Calculated properties

r²SCAN predicts that La2Pt4AlSi3 (P-4m2) has a calculated density of 10.47 g/cm³, an energy relative to competing phases of -6 meV/atom, a cohesive energy of 6.02 eV per atom and a total density of states (TDOS) at EF of 0.49 per eV per atom. r2SCAN+rVV10 predicts that the CaAg2O4(211) surface (I41/a) has an ionization potential of 5.39 eV.